1. Mo6Ni16As7 (Fm-3m): r2SCAN meta-GGA shear modulus 77 GPa, Young's modulus 205 GPa